a bilayer of GaSe-type Ga2SSe (Se-Ga-Ga-S from the bottom) on GaS in AbbA BccB stacking (sites lettered from the bottom, anions in capitals, strained to a common lattice) was studied in LDA (remark: not checked against measurements), where its interlayer spacing between the facing atomic planes equals 3.104 Å, its electrostatic potential step (vacuum above minus below) equals -219.3 mV, its interlayer shear mode of rigid layers equals 14.8 cm-1 and its interlayer breathing mode of rigid layers equals 27.9 cm-1.

Within r2SCAN, the recoil ejection of O from the surface of fluorinated m-HfO$_2$(-111) slab with F coverage of 18.3 nm⁻² (kick 50° from the outward normal at a random open azimuth to the O atom, which has 3 O-Hf bonds to the surface and lies 1.84 Å below the highest atom, 1.31 nm² cell at 0 K) is found to have a mean length of its O-Hf bonds to the surface (before the kick) of 2.04 Å, a Bader charge of the kicked O (before the kick) of -1.24 e and a mean Bader charge of the Hf bonded to it (before the kick) of 2.72 e.

Within r2SCAN with HSE06 band edges, Pt on Ga's site in GaAl3P4 [P-43m] (an ordered alloy, in the growth that favours it most, with chemical potentials relative to the elements of -1.29 eV for Pt and -0.5 eV for Ga) (remark: not checked against measurements) is found to have a formation energy with Fermi level at valence band top (charge +2) of 2.08 eV, a formation energy with Fermi level at valence band top (charge +1) of 2.24 eV, a formation energy with Fermi level at valence band top (charge 0) of 2.89 eV, a formation energy with Fermi level at valence band top (charge -1) of 4.26 eV, a formation energy with Fermi level at valence band top (charge -2) of 6.17 eV and a formation energy with Fermi level in mid gap of 2.89 eV.

Within HSE06, a B atom occupying an O lattice site (BO) in bixbyite indium sesquioxide (charge +5, B relaxed off the site, like an interstitial beside a vacancy) is found to have a distance from B to In (the 4th nearest In among the neighbors of B and of its starting site) of 4.83 Å and a stretching force constant between B and In (the 4th nearest In among the neighbors of B and of its starting site) of 0.2 eV/Å².